Calculated properties

| compound | symmetry | system | method | remark | result |
|---|---|---|---|---|---|
| Mg4Nb4Fe3RuNi4 | P-43m | - | r2SCAN meta-GGA | - | electronic DOS in a window of about ±0.4 eV centered on the Fermi energy 0.761 states/eV per atom; ΔH_mix relative to MgNbRuNi (F-43m) and MgNbFeNi (F-43m) 3.321 meV per atom |
| wurtz-stannite Cu2HgSiS4 | - | mercury-site cobalt, 1-in-4 replacement | r2SCAN meta-GGA | - | substitution energy -0.4 eV |
| TaFeIrAl | I-4m2 | aluminum-site zinc, 1-in-8 replacement | PBEsol+DMFT | - | largest long-lived d-shell local moment in the paramagnetic state 1.034 μB; largest instantaneous d-shell magnetic moment 1.874 μB |
| ordered CdS0.2Se0.8(100) surface | I-4m2 | 8.5 Å slab | HSE06 hybrid DFT | - | ionization energy 6.3 eV |
| YbPdIr | Imma | - | optB88-vdW | - | electronic DOS in a window of about ±0.4 eV centered on the Fermi energy 0.566 states/eV per atom |
| Sc2RuSn | P4/mmm | - | r2SCAN meta-GGA | doubtful | electronic DOS in a window of about ±0.2 eV centered on the Fermi energy 0.298 states/eV per atom |
| Ba8La | I4/mmm | neutral vacancy on the barium sublattice (next to 11 Ba and 1 La), 27 atoms/cell | DFT (PBEsol) | - | electronic DOS in a window of about ±0.4 eV centered on the Fermi energy 1.815 states/eV per atom |
| Sc2CF2 | P-3m1 | - | rVV10 | - | electron effective mass m* 0.63 m₀ |
| BaRh3B2 | P6/mmm | rhodium-site iron, 1-in-18 replacement | r2SCAN meta-GGA | - | electronic DOS in a window of about ±0.4 eV centered on the Fermi energy 0.282 states/eV per atom |
| Ti6Ni2N | C2/m | (100) surface, 5.0 Å film | r2SCAN meta-GGA | - | electronic DOS in a window of about ±0.2 eV centered on the Fermi energy 1.509 states/eV per atom |
| TaRuCoZn | F-43m | (110) surface, 12.7 Å film | BLYP | - | work function Φ 4.0 eV |
| TiHf4NbC6 | P3m1 | W substituting for Hf (site 1 of 4), 1 in 16 | MVS | - | electronic DOS in a window of about ±0.4 eV centered on the Fermi energy 0.184 states/eV per atom |